Calculated properties

| crystal | case | functional | remark | harmonic vibrational frequency (intensity-weighted average) [cm⁻¹] |
|---|---|---|---|---|
| α-cristobalite SiO2(101) with 4.9 single silanols per nm² | band of the rock of CH3 bonded to Si (mixed with the antisymmetric Si-C stretch of CH3 bonded to Si; motion of the slab's own bonds; the 3rd highest in wavenumber of 3 such; 2 modes per cell) at the reacting site before the step O-SiMe3* + SiH(NMe2)3 → O-SiH(NMe2)2* + SiMe3(NMe2) (earlier: SiMe3(NMe2) binds at O-H and loses NMe2 as HNMe2), 1.6 nm² cell | rev-vdW-DF2 | such values missed their lab check in r2SCAN+rVV10; less sure, as it couples to atoms that were held | 659 |